Calculated properties

Compound & Space group & Case & Functional & Remark & Result \\
\hline
Ge & Fd-3m & ordered alloy with Be on 1 of 16 Ge sites, neutral Ge15Be cell of symmetry F-43m, in shear on (111) along [11-2], other stresses relaxed & HSE06 on r²SCAN geometries & not checked against measurements; a rough estimate, from a coarse k-mesh; earlier instabilities weren't tested & estimated ideal shear strength (ISS) at the peak strain from r2SCAN 6.17 GPa \\
amorphous indium zinc oxide with an atomic In:Zn ratio of 1:5 & - & O atom (of those within 4 Å) whose 1s level changes most at an O vacancy (charge +2) & r²SCAN with half a core hole & such values missed their lab check; a learned potential made the glass; some sites aren't minima in HSE06; some sites include a lasting rearrangement of the glass & onset energy E$_{onset}$ of the O K absorption edge at 0.25 Mb (average of the 9 sites with a first coordination shell of 4 Zn, 1 eV broadening, calibrated against the measured ZnO peak) 531.73 eV; centre of gravity of the oxygen K-edge absorption spectrum over 528–548 eV, with 1 eV broadening and calibration to the measured peak of ZnO, averaged across 25 sites 538.65 eV; normalized first moment of the O K-edge XAS over 528–548 eV (1 eV broadening, energy axis aligned to the experimental ZnO peak, lowest of 25 sites) 538.16 eV; spectral centre of mass of the O K-edge absorption (528 to 548 eV, 1 eV smearing, calibrated using the measured peak of ZnO, maximum among 25 sites) 539.15 eV; O K-edge NEXAFS centroid variability between sites (1 SD, n = 25) 0.27 eV; center of gravity of the O K-edge absorption between 528 and 548 eV, averaged over the 3 sites with 2 In and 2 Zn nearest neighbors (1 eV broadening, calibrated against the experimental ZnO peak) 538.41 eV \\
α-quartz SiO2(10-10) with 7.6 vicinal silanols per nm², after replacing 2.3 OH per nm² by Cl & - & reaction OH(surface) + HCl(g) → Cl(surface) + H2O(g), 1.31 nm² cell & HSE06//r²SCAN+rVV10 & not checked against measurements & average reaction energy from zero to this coverage 0.53 eV; interval-averaged reaction energy (coverage from 0.8/nm² to the current coverage) 0.51 eV \\
Ir & Fm-3m & solute Ru on the (111) surface, unreconstructed, with the B step (close-packed, with a triangular microfacet), on the vicinal (332) surface with terraces 12.5 Å wide, one Ru per 8.1 Å of step, with Ru attached to the step as an adatom & r²SCAN+rVV10 on rescaled PBEsol geometries & relaxed with another moment than this method's; a lower electronic state may be missing & Ru magnetic moment 2.0 μ_B \\
cubic Sc2O3 & Ia-3 & Zr on Sc's site next to a vacancy of O, charge +1, on the Sc site with 6 O at 2.08 to 2.16 Å, atom: O with 1 Zr at 2.09 Å and 3 Sc at 2.12 to 2.18 Å, 2.1 Å from the defect & r²SCAN ΔSCF & such values missed their lab check & O 1s core-level shift relative to the perfect crystal 0.50 eV; O 1s BE shift due to initial-state effects, relative to the perfect lattice 0.60 eV; core-hole screening component of the oxygen 1s XPS chemical shift vs. the defect-free crystal -0.10 eV \\
CH$_3$CCH* dissociation to CH$_2$CCH* + H* on the CoSi$_2$(110) surface exposing both Co and Si & - & - & r²SCAN+rVV10//rev-vdW-DF2 & the same calculation in rev-vdW-DF2 missed its lab check & reaction barrier measured from the adsorbed reactant 1.26 eV; transition-state energy referenced to the vapour-phase reactant -1.61 eV \\
gas-phase silylation Rh(hfac)(CO)2 + SiH2Cl2 → Rh(SiHCl2)(CO)2 + Hhfac & - & Hhfac: hexafluoroacetylacetone (enol), hfac: hexafluoroacetylacetonate & ωB97M-V//ωB97X-D3(BJ) & not checked against measurements & singlet TS enthalpy at 298 K with respect to the isolated reactants (step 2 of 2) 89.6 kJ mol⁻¹ \\
one F atom replacing one O atom in amorphous In-Zn oxide (In:Zn atomic ratio 5:1) & - & O site originally coordinated by Zn (1.93 Å) and two In (2.10 and 2.14 Å) & HSE06 & a learned potential made the glass; not checked against measurements; one site in one model & Fermi level, counted upwards from the conduction band minimum, at which the ion takes two electrons and parts into a neutral O vacancy and a distant ion (charge +1) 1.51 eV \\
uncharged 180° DW, SnS-type monolayer SiTe & - & starting from a between-rows wall, a two-wall supercell 10 cells long & r²SCAN+rVV10 & not checked against measurements; the gap closes, so it's sensitive to the k-mesh; the wall may be at a saddle, and functionals differ widely & domain wall energy (negative if stripe domains are favored) 113.33 meV/Å \\
zinc-blende AlAs & F-43m & Ge on As's site, charge +1, 2 unpaired electrons, no free-carrier scattering, 1e20 defects/cm³ & r²SCAN + T-matrix and Boltzmann transport & this method missed its lab check on dopants that give free carriers; leaves out scattering by the defect's spin or reorientation; rough, as its electronic state depends on the k-points; sensitive to a small gap between the defect's levels & ⟨τ$_{ph}$-def⁻¹⟩ at 0.5 THz (mass difference only) 1.5e-05 ns⁻¹; ⟨τ$_{ph}$-def⁻¹⟩ at 1 THz (mass difference only) 0.00026 ns⁻¹; ⟨τ$_{ph}$-def⁻¹⟩ at 1.5 THz (mass difference only) 0.0016 ns⁻¹; ⟨τ$_{ph}$-def⁻¹⟩ at 2 THz (mass difference only) 0.0075 ns⁻¹; ⟨τ$_{ph}$-def⁻¹⟩ at 3 THz (mass difference only) 0.081 ns⁻¹; ⟨τ$_{ph}$-def⁻¹⟩ at 4 THz (mass difference only) 0.094 ns⁻¹ \\
polar orthorhombic (Pca21) ZrO2 with Ca on 6.25% of the cation sites and Mo on 6.25% of the cation sites & - & stress-free, one quasi-random Zr28Ca2Mo2O64 cell, uniform polarization reversal through the tetragonal structure & r2SCAN & not checked against measurements; probably an upper bound & energy barrier for polarization reversal 14.3 meV per formula unit \\
a-Al$_2$O$_3$ on a-In$_3$GaZn$_2$O$_8$ & - & W on In's site with added H (charge +3; spin moment 1 μB; 7.0 Å into the amorphous In3GaZn2O8 from the interface; nearest its centre are O at 1.0 Å, H at 1.5 Å and W at 1.5 Å) in a stack & PBEsol on HSE06 geometries & atoms' shifts narrowly missed their lab check; one small model of the interface; includes a wider rearrangement of the stack & defect-induced In 3d core-level binding energy shift (initial-state approximation, single atom at 2.8 Å from the defect centre, 2nd highest in value of 3 groups there) 0.93 eV; defect-induced In 3d core-level binding energy shift (initial-state approximation, single atom at 2.8 Å from the defect centre, highest-valued of 3 groups there) 1.00 eV; defect-induced initial-state O 1s binding-energy shift for one atom 2.9 Å from the defect center (lower-valued of 2 site types at that distance) 0.67 eV; defect-induced initial-state O 1s binding-energy shift for one atom 2.9 Å from the defect center (higher-valued of 2 site types at that distance) 1.60 eV; initial-state shift in the 2p binding energy of one zinc atom caused by the defect centered 3.4 Å away 1.13 eV; initial-state shift in the 1s binding energy of one oxygen atom caused by the defect centered 3.4 Å away 0.85 eV \\
monoclinic ZrO$_2$ & P2$_1$/c & H interstitial complexed with Al on the Zr site, charge -1, spin 1/2, about C1 symmetry, nucleus: Zr with 7 O at 2.08 to 2.41 Å, with the most spin & PBEsol on HSE06 geometries & hardly checked against measurements for such a metal; this charge is never the stable one; the orbital term is left out, and may be large; the isotropic part lacks core polarization & ⁹¹Zr dipolar hyperfine term T (A∥ = a$_{iso}$ + 2T) -8.13 MHz \\
P at the [-111] Σ13 (431) symmetric tilt grain boundary in fcc Cu & - & area per solute atom of 0.98 nm² & r2SCAN & only its sign was checked against measurements & change in ideal work of separation per segregant atom, Rice-Wang thermodynamic model, segregant at its most favourable site on either fracture surface (negative if embrittling) -0.71 eV; areal change in separation energy caused by the solute, for the most favorable site on either fracture surface -0.12 J/m2 \\
slab model of the tetragonal ZrO$_2$ (101) surface (P42/nmc, free-standing, 6 cation layers) & - & unpassivated, 1 substitutional Nb on Zr and 1 N on O per 45 Å² cell in cation layer 2 from the surface, orientation indexed to a = 3.6 Å, b = 3.6 Å, c = 5.2 Å & r²SCAN+rVV10 & not checked against measurements & energy of solution of Nb from monoclinic NbON, releasing monoclinic ZrO$_2$ 0.469 eV per Nb; change in vacuum-level offset upon doping (face nearer the dopants minus far face) -0.01 eV \\
β-Si$_3$N$_4$(0001) with 6.0 NH$_2$ and 6.0 NH per nm² after 4.0 NH$_2$ per nm² were exchanged for Cl & - & one impact of a neutral 25 eV Ar atom, impinging normally, impact parameters 1.45 Å (Cl, 0.3 Å above the top) and 1.65 Å (H, 0.8 Å below the top), slab 0 K & r²SCAN molecular dynamics & not checked against measurements; one trajectory, not a mean & exit energy of the reflected Ar 2.12 eV; energy ratio E$_1$/E$_0$ of the scattered Ar projectile 8.5 %; θ$_{out}$ of reflected Ar w.r.t. the surface normal 17 deg; Ar scattering angle on reflection (0 = undeflected) 163 deg \\
4H-SiC & P63mc & Mg on Si's site next to Ti on Si's site, 4H polytype, charge 0, spin 1, on the quasi-cubic site of Si and the quasi-cubic site of Si, about C1 symmetry, nucleus: Ti with 4 C at 1.91 to 2.03 Å, part of the defect, 4.98 Å from the atom with the most spin & r²SCAN on HSE06 geometries & transition-metal guests' couplings missed their lab check; the ground state is unsure; much of the isotropic part may be the PAW potential's error; the orbital term is left out, and may be large; in a test radical the isotropic part was over 25% off the all-electron value & ⁴⁷Ti isotropic hyperfine coupling constant 0.52 MHz \\
otherwise clean 2×1-reconstructed Si(001) under an in-plane strain of +3.0% & - & reaction SiH2Cl* → SiH2* + Cl* (decomposition of an adsorbed fragment; the group's Cl moves to a surface Si atom that is three or more bonds from its site, and its Si atom bonds to a surface Si atom that is two bonds from its site) at the two atoms of one dimer (Si-SiH2Cl and Si-Cl), surface cell area 2.51 nm² & rev-vdW-DF2//r²SCAN+rVV10 & not checked against measurements; a bare dimer is flat rather than buckled in some state; its electronic state is in doubt; on this stretched face a flat dimer may be lower; the path was followed in a higher electronic state; the reference surface relaxed to a lower form & energy of the products relative to the reactants -0.20 eV \\
a 2-atom Nb cluster on θ-TaN(0001), with a full layer of NH in the places of the next N & - & unreacted with the surface & RPBE & the same calculation in r2SCAN+rVV10 missed its lab check; rests on an intact structure that is metastable against reacting with the surface; an idealized termination & total energy difference, heaped or upright configuration minus flat-lying configuration 1.63 eV \\
(010)-oriented monoclinic HfO$_2$ between two (001)-oriented TiN electrodes with O added at an areal density of 7.5 nm⁻² & - & Hf atom (bonded to 6 O at 2.06 to 2.19 Å; 2.5 Å from the defect's centre; 3.0 Å into the monoclinic HfO2(010) from the electrode's outer plane) at C on O's site (1.0 Å outside the electrode's outer plane) in a stack & r²SCAN ΔSCF & atoms' shifts narrowly missed their lab check; one small model of the interface; includes a wider rearrangement of the stack; atoms move off their sites; the shift's zero is unsure by a few tenths of an eV; the frozen core made Hf's shifts 21% too large in test molecules & Hf 4f core-level binding-energy shift ΔE$_B$ from the mean peak position 3 to 5.5 Å from the metal in monoclinic HfO$_2$(010) with the defect absent -0.15 eV \\
amorphous SnO2 & - & reaction Sn-O + NH3 → Sn-NH2 + H-O of one molecule with one Sn-O bond, at one 2.06 Å bond picked as typical, with the attacked Sn bonded to 5 O, and the leaving O to 3 Sn at angles of 119° and 131° to the bond & r²SCAN+rVV10 & a learned potential made the glass; other bonds change too & ZPE correction to the energy of the reactant complex (relative to the isolated molecule and pristine glass) 0.18 eV; ZPE correction to the barrier measured from the separated reactants (free gas and empty glass) 0.03 eV; ZPE correction to the reaction energy (from the gas-phase molecule and pristine glass) 0.14 eV \\
amorphous SiO2 on monolayer MoS2 & - & Si atom (bonded to 4 O at 1.57 to 1.77 Å; 3.4 Å from the defect's centre; 4.5 Å into the amorphous SiO2 from the interface) at an O vacancy (charge +2; 2.7 Å into the amorphous SiO2 from the interface) in a stack & PBEsol ΔSCF on HSE06+D3(BJ) geometries & atoms' shifts narrowly missed their lab check; one small model of the interface; atoms move off their sites; not converged with the cell's size; the frozen core made Si's shifts 12% too large in test molecules & Si 2p CLS vs. mean BE inside defect-free a-SiO$_2$ 1.56 eV; initial-state component of the Si 2p binding-energy shift, referenced to the average peak position inside the pristine a-SiO$_2$ 1.72 eV; final-state relaxation component of the silicon 2p photoemission shift from the average line inside the amorphous SiO$_2$ before the defect is introduced -0.16 eV \\
α-Al2O3 & R-3c & Ta on Al's site, net spin 1 μB at charge +1 and 2 μB at charge 0 & r2SCAN & such barriers missed their lab check, and real ones can be far lower & Marcus activation energy for electron capture by the defect in charge state +1 0.33 eV \\
H-covered Si(001)-2×1 & - & reaction GeH3SiH3(g) + H* → SiH3* + GeH4(g) (exchange with a surface group; the molecule's Si atom gives one of its own H atoms to the leaving group, and takes the surface's) at a surface Ge atom next to Si, 2.36 nm² cell & RPBE//r²SCAN+rVV10 & not checked against measurements & ΔE$_{ads}$ of the pre-reaction complex (negative when bound) 0.38 eV; ΔE$_{rxn}$ (separated reactants → separated products) -0.10 eV; E(adsorbed products before desorption) − E(separated reactants) 0.06 eV; volatile by-product desorption energy -0.17 eV \\
dissociation of adsorbed Si$_2$H$_6$ into 2 adsorbed SiH$_3$ on Mo(321) at a Br precoverage of 6.3 nm⁻² & - & 1.11 nm² surface supercell & harmonic transition-state theory on RPBE//rev-vdW-DF2 & the barrier may be far too high, as the path may not begin at the reactant's lowest pose; the layer rearranges into a higher form than its reference, and a lower one may exist; only an estimate, as no saddle converged & decadic logarithm of the reactive sticking coefficient at 300 °C in the absence of blocking by the layer -12.1 \\
low-density amorphous structure of InGaZnO$_4$ at 5.24 grams per cubic centimetre & - & O atom (bonded to 1 In and 2 Ga; 2.88 Å from the defect) at an O vacancy with one H 2.3 Å away (charge +1; as H on metal; the missing O was bonded to 1 In, 1 Ga and 1 Zn; the metals nearest to the vacant site are In at 2.1 Å, Zn at 2.4 Å, Ga at 3.3 Å, In at 3.5 Å and Zn at 3.7 Å) & LAK on r²SCAN geometries & such values missed their lab check; a learned potential made the glass; includes a lasting rearrangement of the glass & oxygen-17 quadrupolar coupling C_Q 4.81 MHz \\
short-circuited TiC(111)/ZrO$_2$(001)/TiC(111) capacitor with a polar Pca2_1 film and C-terminated electrodes & - & 8 cation planes thick, rock-salt TiC strained to fit the film, single domain, polarization counted from cubic fluorite, polarity named as it started, at the interface that the polarization points away from & r²SCAN+rVV10 & not checked against measurements; the film didn't stay uniform, so its phase and any polarization are only the starting ones; an electrode reconstructed; an interface reacted; the film reconstructed here & area-normalised count of contacts from film oxygen to electrode carbon 2.5 per nm²; shortest contact distance between film O and electrode C atoms 1.35 Å; average O(film)–C(electrode) contact distance 1.36 Å; area-normalised count of contacts from film oxygen to electrode titanium 16.3 per nm²; shortest contact distance between film O and electrode Ti atoms 1.94 Å; average O(film)–Ti(electrode) contact distance 2.07 Å \\
TiSi & Pnma & Re on Si's site, rich limits set by the pure elements or spontaneous vacancies, ignoring other compounds & r2SCAN & not checked against measurements & solution energy of Re under Ti-rich conditions, relative to bulk Re 0.80 eV; solution energy of Re under Si-rich conditions, relative to bulk Re 2.41 eV \\
wurtzite AlN & P63mc & C on N's site next to Ti on Al's site, charge +1, spin 1/2, about C3v symmetry, nucleus: Ti with 3 N at 1.92 Å and 1 C at 1.97 Å, part of the defect, 1.97 Å from the atom with the most spin & PBEsol on HSE06 geometries & not checked against measurements & nuclear quadrupole coupling constant C$_Q$ of ⁴⁷Ti 33.4 MHz \\
unsupported 6-cation-layer (001) slab cleaved from ferroelectric o-Hf$_{0.5}$Zr$_{0.5}$O$_2$ (Pca21) & - & polar axis c, Hf and Zr in alternating planes, 1×2 cell, with 2 OH⁻ on the positive face and 2 H⁺ on the negative face, doped with 2 Sm for Hf and 1 O vacancy per 53 Å² cell, dopants in the outermost cation layer at the positive face & one-shot HSE06 on r²SCAN+rVV10 orbitals and geometries & the same calculation in r2SCAN+rVV10 missed its lab check; includes a lasting rearrangement of the host; the doped film is only metastable with the dopants in the middle; includes a rearrangement of a face with the dopants in the middle & segregation energy relative to the film midplane, with E$_{seg}$ < 0 meaning segregation is favourable -0.343 eV per Sm \\
periodic (001) heterostructure of alternating SrTiO$_3$ and LaScO$_3$ perovskite layers & - & 1/1 period, free-standing, monoclinic Pc, a$_{pc}$ ≤ b$_{pc}$, one domain at 0 K, constant strain & PBEsol & the same calculation in r2SCAN+rVV10 missed its lab check; the cell is polar, so this may be a frozen ferroelectric's response; omits the quantum motion that keeps real SrTiO3 non-polar & secant permittivity along the layer normal between ±1 MV/cm 39.5; induced polarization at 1 MV/cm perpendicular to the layers, stiffer sense 3.41 μC/cm2; electrostatic energy density at a field of 1 MV/cm normal to the layers (stiffer sense) 1.70 J/cm³; polarization induced by 1 MV/cm normal to the layers, in the softer sense 3.41 μC/cm2; stored energy density at 1 MV/cm applied perpendicular to the layers, softer field sense 1.71 J/cm³ \\
α-quartz GeO2 & P3121 & Au on Ge's site, in the growth that favours it most, with chemical potentials relative to the elements of 0 eV for Au and -3.08 eV for Ge & r²SCAN with HSE06 band edges & not converged with the cell's size; an unsure finite-size correction; not checked against measurements & charge-state +4 formation energy (E$_F$ at the VB maximum) 1.19 eV; charge-state +3 formation energy (E$_F$ at the VB maximum) 1.19 eV \\